Computed values

With rev-vdW-DF2, we obtain for a single Zn-for-Si substitution in the top atomic layer of the Si-terminated (112) facet of tetragonal-phase MoSi2 a height of Zn above the clean surface's top atoms of 0.20 Å, a displacement of Zn from the lattice site of 0.31 Å, a distance from Zn to the nearest Si of 2.63 Å, a distance from Zn to the nearest Mo of 2.64 Å, a Bader charge of Zn of 0.17 e and a largest displacement of a host atom of 0.32 Å.